Calculated properties

Formula  Space group  System  Theory  Remark  Result
ruthenium monoaluminide  Pm-3m, #221  compressive loading in the [100] direction, uniaxial stress state  r²SCAN  -  compressive load per unit instantaneous area at 0.8% axial shortening 1.97 GPa; compressive load per unit instantaneous area at 2% axial shortening 5.13 GPa; compressive load per unit instantaneous area at 4% axial shortening 11.0 GPa; compressive load per unit instantaneous area at 6% axial shortening 18.2 GPa; compressive load per unit instantaneous area at 8% axial shortening 26.8 GPa; compressive load per unit instantaneous area at 10% axial shortening 36.9 GPa
CO adsorbed on hydroxylated monoclinic HfO2(-111) with 2.3 × 10¹⁴ terminal and 2.3 × 10¹⁴ bridging OH per cm²  -  coverage 0.76 × 10¹⁴ cm⁻², molecular state  r2SCAN+rVV10 in VASP  not checked against measurements  binding energy to the surface (negative if bound) -0.65 eV
formation of RuH2(CO)3 from Ru(CO)3 and H2 by gas-phase oxidative addition  -  -  ωB97X-D3(BJ)  -  Ru partial charge in the first reactant (Hirshfeld scheme) 0.20 e; length of the H-H bond of the second reactant that undergoes reaction 0.76 Å; H-H Mayer bond order (reacting bond, second reactant) 1.00
gas-phase abstraction Ir(acac)(CO)2 + H → Ir(CH3C(O)CHC(CH2)O)(CO)2 + H2  -  acac: acetylacetonate  ωB97X-D3(BJ)  -  partial atomic charge (Hirshfeld) on Ir in product 1 0.09 e; second-product H–H separation for the newly formed bond 0.76 Å; Mayer bond order (MBO) of the H–H bond formed in the second product 1.00
gas-phase dissociative ionization e⁻ + HfCpH → HfCp⁺ + H + 2 e⁻  -  -  r2SCAN-D4//ωB97X-D3(BJ)  not checked against measurements; a ground state's spin is unsure; a structure keeps a stray imaginary mode  minimum energy thermochemically required for the reaction at 0 K 9.00 eV
clean (100)-oriented TiN surface  -  reaction HfCl4 → HfCl3* + Cl* at a full inhibitor layer of bis(dimethylamino)dimethylsilane (bound by SiMe2(NMe2)2 → SiC4H12N* + C2H6N*; 1.1 per nm²), surface cell area 1.78 nm²  rev-vdW-DF2//r2SCAN+rVV10  not checked against measurements; its electronic state is in doubt  activation energy from the adsorbed state 0.65 eV
solid C10H32Si6 (SMILES C[SiH]1[Si](C)(C)[Si](C)(C)[SiH](C)[Si](C)(C)[Si]1(C)C)  -  molecular crystal, space group P21/c, 2 formula units per primitive cell  r2SCAN-D4//rev-vdW-DF2  the same calculation in rev-vdW-DF2 missed its lab check on differences between like compounds; melting and decomposition are ignored  log10 vapour pressure (Pa) at 25 °C 1.2; log10 vapour pressure (Pa) at 50 °C 2.4; log10 vapour pressure (Pa) at 100 °C 4.4; log10 vapour pressure (Pa) at 150 °C 5.9; sublimation temperature T_sub at a vapour pressure of 1 mmHg 316 K
O vacancy near the nitrided SiO2/4H-SiC interface (polar faces)  -  interface 2: nitrided SiO2/4H-SiC(000-1), C face, depth into amorphous SiO2: 1.5 Å, site coordination: 2 Si  r²SCAN  one site in one model; the same calculation in HSE06 missed its lab check  effective correlation energy U_eff at charge state +1 -0.07 eV
Si(111), with one CH3 on each top Si atom  -  etch step (*Si)3Si(CH3) + H2O(g) → (*Si)3Si(OH) + CH4(g) (H2O replacing CH3), 1.15 nm² supercell  r2SCAN+rVV10  this method missed its lab check on barriers  activation barrier relative to the adsorbed state 2.71 eV; TS energy relative to separated reactants 2.59 eV; reverse activation energy from the adsorbed products 3.66 eV; maximum energy climb along the path through desorption, from any state to a later one 2.71 eV
MoH2Cl3 → MoH2Cl2 + Cl (gas phase)  -  -  PBE0-D3(BJ)//ωB97X-D3(BJ)  not checked against measurements  bond dissociation energy at 0 K 3.31 eV
adsorbed AlH2F on Mo(110)  -  -  RPBE//rev-vdW-DF2  the same calculation in rev-vdW-DF2 missed its lab check on binding energies; some starts fell apart, so it may be short-lived  G_ads (harmonic), 10 Pa, 200 °C -1.32 eV; G_ads (harmonic), 10 Pa, 300 °C -1.07 eV; G_ads (harmonic), 10 Pa, 400 °C -0.82 eV
the reaction H2O* → OH* + H* on Co/Si-terminated CoSi(100)  -  -  harmonic transition-state theory on optB88-vdW//rev-vdW-DF2  the same calculation in rev-vdW-DF2 missed its lab check on barriers  200 °C forward rate constant, log10(k/s⁻¹) 4.6; 300 °C forward rate constant, log10(k/s⁻¹) 5.9; 400 °C forward rate constant, log10(k/s⁻¹) 6.9; common logarithm of the rate constant of the back reaction in s⁻¹ per site, at 300 °C and unit coverages 2.0; common logarithm of the reaction probability per molecule striking the surface from the gas at 300 °C -4.2